DFT results

Ba₂Si(111) [Fm3̄m, No. 225], thickness t = 9.3 Å | GGA-PBEsol (remark: doubtful: it includes the strain energy of another functional's geometry) | E_surf 0.38 J/m^2
Zn₂SeTe [P3m1, No. 156] | GGA-PBE | elastic-constant Debye temperature T_D 234.7 K
cubic ZnSe(110), thickness t = 12.0 Å | HSE06@PBE | theoretical lowest direct bandgap 2.682 eV; vs measured: ZnSe (F-43m): band gap = 2.7 eV (p-type)
TaNbAs2 [Cm] | r²SCAN | theoretical E_g 0.00 eV